According to r2SCAN+rVV10, cubic BaTe (100) on a rhombohedral ScAlCO (01$\bar{1}$2) substrate has a work of separation of 0.59 J m⁻², a shortest nearest-neighbor distance across the interface of 2.68 Å and an interface dipole barrier of -0.42 eV. According to HSE06 with spin–orbit coupling, the AlAsP (25% P)/InGaP (12.5% In) heterojunction on Al$_{0.4375}$Ga$_{0.5625}$As(001) has a CBO (In$_{0.125}$Ga$_{0.875}$P relative to AlAs$_{0.75}$P$_{0.25}$) of 0.125 eV, a VBO (AlAs$_{0.75}$P$_{0.25}$ relative to In$_{0.125}$Ga$_{0.875}$P) of -0.326 eV, a calculated band gap E$_g$ of AlAs$_{0.75}$P$_{0.25}$ of 1.931 eV and a calculated band gap E$_g$ of In$_{0.125}$Ga$_{0.875}$P of 1.731 eV. According to r2SCAN+rVV10 with HSE06 band edges, tetragonal SnO$_2$ (100) on a cubic InSb (110) substrate has a VBO (SnO$_2$ relative to InSb) of -3.10 eV and a CBO (SnO$_2$ relative to InSb) of -0.34 eV. At the HSE06 hybrid DFT level, As-doped PdGe(001)/Ge(111) interface (As on Ge site) (impurity sheet density 1.2×10¹⁴ cm⁻²) (remark: an idealized interface; the same calculation in r2SCAN failed its lab check) shows an electron SBH of 0.57 eV and a SBH for holes of 0.18 eV. At the r2SCAN+rVV10 level, monolayer MoSi$_2$N$_4$ supported on Ag (100) shows an unrelaxed W$_{sep}$ of 0.434 J m⁻², a height of the monolayer above the substrate surface of 3.082 Å, a contact work function of 4.291 eV and a sheet-induced vacuum level shift of -0.685 eV. At the r2SCAN+rVV10 level, bilayer AlS shows a normal stiffness K$_n$ of 45.3 GPa/nm, an interlayer shear stiffness of 11.2 GPa/nm and a gap between the layers' outermost nuclei of 3.277 Å. According to r2SCAN+rVV10, monolayer MoSSe (Se side down) supported on Au (110) has an unrelaxed W$_{sep}$ of 0.785 J m⁻², a height of the monolayer above the substrate surface of 2.611 Å, a contact work function of 5.068 eV and a sheet-induced vacuum level shift of 0.039 eV. At the r2SCAN+rVV10 with dielectric-dependent hybrid r2SCAN band edges level, tetragonal InGaAs$_2$ (100) [zincblende (110)] on a tetragonal InGaP$_2$ (100) [zincblende (110)] substrate (remark: not checked against measurements) shows a VBO (InGaAs$_2$ relative to InGaP$_2$) of 0.55 eV and a CBO (InGaAs$_2$ relative to InGaP$_2$) of -0.76 eV. According to r2SCAN with HSE06 band edges, a-Al$_2$O$_3$ with a Ti$_3$W overlayer (remark: a learned potential made the glass; doubtful) has a φ$_{Bp}$ of 4.674 eV. At the r2SCAN+rVV10 level, I41/amd Sn(110) on P4mm PbTiO3(100) (remark: this method failed a lab check: work of separation) shows a work of separation of 0.59 J m⁻². At the r2SCAN meta-GGA level, the 4H-SiC/a-B$_{0.8}$Sn$_{0.2}$O$_{1.6}$ interface (remark: a learned potential made the glass) shows a mass density of the insulator of 2.708 g/cc and a relative permittivity of the insulating film at optical frequencies of 2.377. At the a dielectric-dependent hybrid with spin–orbit coupling level, the β-AlGaO$_3$/β-Al$_{0.75}$In$_{0.25}$GaO$_3$ heterojunction on β-Al$_{0.75}$In$_{0.25}$GaO$_3$(001) shows a CBO (β-Al$_{0.75}$In$_{0.25}$GaO$_3$ relative to β-AlGaO$_3$) of -0.482 eV, a calculated band gap E$_g$ of β-AlGaO$_3$ of 6.041 eV and a calculated band gap E$_g$ of β-Al$_{0.75}$In$_{0.25}$GaO$_3$ of 5.496 eV. At the a dielectric-dependent hybrid with spin–orbit coupling level, KNb0.5Sb0.5O3/KTaO3 on K0.5Ag0.5TaO3(001) shows a VBO (KNb$_{0.5}$Sb$_{0.5}$O$_3$ relative to KTaO$_3$) of -0.227 eV, a calculated band gap E$_g$ of KNb$_{0.5}$Sb$_{0.5}$O$_3$ of 4.659 eV and a calculated band gap E$_g$ of KTaO$_3$ of 3.808 eV. According to r2SCAN+rVV10, La(111) on Ti-ended Ti3AlC2(0001) (312 MAX structure) has a work of separation of 2.74 J m⁻², an effective work of adhesion min(W$_{sep}$, 2γ_metal) of 1.70 J m⁻², an angle of contact of 0 ° and an interfacial spacing d of 2.95 Å. According to r2SCAN+rVV10 with HSE06 band edges, monolayer WSi$_2$N$_4$ supported on NiSi$_2$ (111) (remark: this method failed a lab check: a barrier's change between two contacts, against spectra) has a φ$_{Bn}$ of 1.494 eV and a φ$_{Bp}$ of 1.20 eV. At the r2SCAN+rVV10 level, hexagonal La (0001) on a hexagonal Si$_3$N$_4$ (0001) substrate (remark: this method failed a lab check: work of separation) shows a work of separation of 3.81 J m⁻². According to r2SCAN+rVV10, cubic SrPd$_2$ (111) on a GaSe (0001) (P$\bar{6}$m2) substrate (remark: this method failed a lab check: work of separation) has a work of separation of 0.88 J m⁻². According to r2SCAN+rVV10 with HSE06 band edges, Pm-3m VIr3(100) on Immm Li2PdO2(001) (remark: this method failed a lab check: a barrier's change between two metals on one substrate) has a φ$_{Bn}$ of 1.12 eV and a φ$_{Bp}$ of 2.12 eV. According to dielectric-dependent PBE0, the 4H-SiC/a-Ti$_{0.9}$B$_{0.1}$O$_{1.19}$N$_{0.51}$ interface (remark: a learned potential made the glass) has a calculated gate dielectric bandgap of 3.294 eV. According to r2SCAN meta-GGA, a film of Ti$_3$Cu$_4$ on Ge (100) has an energy per unit interface area of -0.31 J m⁻². At the r2SCAN+rVV10 level, Sn-terminated SrSnO$_3$ (010) covered by Os (0001) shows an interfacial spacing d of 2.04 Å. At the r2SCAN+rVV10 level, Fm-3m Rh2P(110) on F-43m AgI(110) shows a shortest nearest-neighbor distance across the interface of 2.72 Å and an interface dipole barrier of -0.04 eV. At the r2SCAN+rVV10 with HSE06 band edges level, a vertical MoSi$_2$N$_4$/GeS heterostructure of monolayers shows a CBO (MoSi$_2$N$_4$ relative to GeS) of -0.500 eV. At the r2SCAN+rVV10 level, cubic LaMg$_2$ (100) on a cubic Ag (100) substrate shows a work of separation of 1.97 J m⁻², a shortest nearest-neighbor distance across the interface of 2.67 Å and a contact potential difference V$_{CPD}$ of -0.97 eV.